First-principles data

| formula | system | functional | remark | (0/1−) level's depth below the conduction band minimum [eV] | (1−/2−) level's depth below the conduction band minimum [eV] | (0/1−) level relative to the valence band maximum [eV] | (1−/2−) level relative to the valence band maximum [eV] |
|---|---|---|---|---|---|---|---|
| O at an interstitial site in amorphous InGaZnO4 formed by cooling at 3 K/ps | at a site where it rests at charge 0 as a peroxide ion, with O bonded to Zn at 2.08 Å, Ga at 2.20 Å, Zn at 2.21 Å, and O bonded to Ga at 1.93 Å, In at 2.20 Å | DFT (r2SCAN) | a learned potential made the glass; not checked against measurements, and a related check on crystals missed; a single hole may be bound too weakly; one site in one model | 0.74 | 0.44 | 0.61 | 0.91 |